DFT results

| Crystal | System | Functional | Remark | ⟨ε∞⟩ |
|---|---|---|---|---|
| Pb-doped m-HfO2 (P21/c), 9.38 cat% Pb, with 4.69% compensating O vacancies | stress-free, one quasi-random Hf29Pb3O61 cell | r2SCAN+rVV10 | not checked against measurements | 4.84 |
| Pca21-phase HfO2 with Zr on 25% of cation sites, the Zr dopants taking adjacent cation planes normal to the polar phase's c axis in succession | stress-free, Hf24Zr8O64 cell | LDA | not checked against measurements | 5.25 |
| Hf0.5Zr0.5O2:Mg (Pca2₁, 3.12% cation-site substitution, 1.56% of O sites vacant for charge balance) | stress-free, one quasi-random Zr16Hf15MgO63 cell | r2SCAN | not checked against measurements | 4.80 |
| tetragonal (P42/nmc) Hf0.5Zr0.5O2 with Sc on 6.25% of the cation sites and compensating vacancies on 1.56% of the O sites | clamped to the polar phase's (001) plane at -1% biaxial strain, in its own lowest orientation, one quasi-random Hf15Zr15Sc2O63 cell | PBEsol | not checked against measurements | 5.34 |
| monoclinic (P21/c) ZrO2 with Si on 3.12% of the cation sites | stress-free, one quasi-random Zr31SiO64 cell | HSE06 | not checked against measurements | 4.47 |
| monoclinic (P21/c) ZrO2 with Ge on 12.5% of the cation sites, with the dopants filling adjacent cation planes in turn, normal to the polar phase's a axis | stress-free, Zr28Ge4O64 cell | HSE06 | not checked against measurements | 4.49 |
| Hf0.25Zr0.75O2:Sr (Pca2₁, 3.12% cation-site substitution, 1.56% of O sites vacant for charge balance) | stress-free, one quasi-random Zr24Hf7SrO63 cell | r2SCAN+rVV10 | not checked against measurements | 4.92 |
| Al-doped m-HfO2 (P21/c), 12.5 cat% Al, with 3.12% compensating O vacancies | stress-free, one quasi-random Hf28Al4O62 cell | HSE06 | not checked against measurements | 4.13 |